According to DFT-PBEsol, the Ac3Mg3Ni2Zn (21-30) surface (P-62m) (without spin polarization) has a surface energy of 0.92 J/m².

According to a learned potential, on a structure that the potential relaxed and DFT didn't, K2MgNbO2F4 (P4/mmm) has a volume by a learned potential, on a structure that it relaxed and DFT didn't of 12.96 Å³ per atom, a formation energy by a learned potential, on a structure that it relaxed and DFT didn't of -3.160 eV per atom and an energy above rivals by a learned potential, on a structure that it relaxed and DFT didn't of 76 meV per atom.

At the r²SCAN+rVV10 level, the LaPr2AlN4 (310) surface (Ima2) shows a surface energy of 1.43 J/m².

At the DFT (r2SCAN) level, cubic tantalum carbide shows a bulk modulus of 341 GPa. As measured, it has a bulk modulus of 330 GPa (298 K, isothermal).